[rev-vdW-DF2//r2SCAN+rVV10] clean Si(001)-2×1, reaction SiH4(g) → SiH3* + H* (dissociative adsorption; SiH3 goes to the Ge atom and H to the Si atom) at the two atoms of one dimer (bare Si and bare Ge), 2.36 nm² cell (remark: not checked against measurements): adsorption energy of the reactant before it reacts (negative values mean binding) = -0.43 eV, E_rxn (product vs. separated reactants) = -1.67 eV
[r2SCAN] boron nitride (F-43m), Cu_i migration, path: the lowest for long-range travel, charge +1 (remark: not checked against measurements): migration energy = 0.50 eV, migration volume (positive if pressure raises the barrier) = -1.2 Å3, dE_m/dε for in-plane biaxial strain, (001) plane (ε > 0 in tension) = 48 meV/%, minimum strain derivative of the migration barrier over orientations, uniaxial stress along [110] (tensile strain positive) = -110 meV/%, highest change in migration barrier per unit tensile strain over all orientations, uniaxial stress along [110] = 159 meV/%
[PBEsol on HSE06 geometries] zinc-blende silicon carbide, O at the C position next to a Si monovacancy, 3C polytype, charge +1, spin 3/2, about C3v symmetry, nucleus: Si with 4 C at 1.84 to 1.89 Å, 1.84 Å from the atom with the most spin, mean of 6 alike (remark: a state with opposed spins is lower; not HSE06's ground state; the isotropic part lacks core polarization): ²⁹Si isotropic hf coupling (Axx + Ayy + Azz)/3 = 8.31 MHz, ²⁹Si dipolar hyperfine coupling T (A∥ = a_iso + 2T) = 0.10 MHz
[a collision-limit estimate on ωB97M-V//PBE0-D3(BJ)] gas-phase reaction ZrF(OMe)3 → ZrF(OMe)2 + OMe (remark: not checked against measurements): log10(k∞,max/s⁻¹) at 200 °C = -32.0, log10(k∞,max/s⁻¹) at 300 °C = -22.8, log10(k∞,max/s⁻¹) at 400 °C = -16.4
[ωB97M-V//ωB97X-D3(BJ)] gas-phase dissociation MgEt(OH)⁻ → Mg(OH) + C2H5⁻ (remark: not checked against measurements): E_diss at 0 K = 2.84 eV
[HSE06//r2SCAN+rVV10] hydroxylated monoclinic HfO2 (-111) slab, 2.3 terminal OH and 2.3 bridging OH per nm², 3.1 OH per nm² replaced by Br, reaction OH(surface) + HBr(g) → Br(surface) + H2O(g), in-plane supercell area: 1.31 nm2 (remark: not checked against measurements): avg. reaction energy, zero to current coverage = -0.43 eV, coverage-averaged reaction energy, 1.5 nm⁻² → this coverage = -0.28 eV
[r2SCAN] Rh/Cl/Rh sandwich with fcc (111) leads and an Cl coverage of 7.1 atoms/nm², bottom to top, close-packed rows parallel, leads twinned (remark: an idealized interface): areal Bader charge density of the Cl = -2.9 e/nm²
[B2GP-PLYP-D3(BJ)//ωB97X-D3(BJ)] the gas-phase dissociative electron attachment e⁻ + WSCl2 → WSCl + Cl⁻ (remark: not checked against measurements; a ground state's spin is unsure): thermodynamic energy threshold E_thr at 0 K = 1.13 eV